First-principles data

Calculations on WMoS2Se2 (Cm) (+1.5% biaxial strain in the (100) plane) with PBE+D3(BJ) (remark: doubtful) yield a mean electron mass of 0.75 electron masses. With PET-OMat-S (machine-learned potential), we obtain for ordered W0.5Mo0.5 (No. 65) (-0.8% uniaxial strain parallel to [001]) a volume of 15.9 Å³ per atom.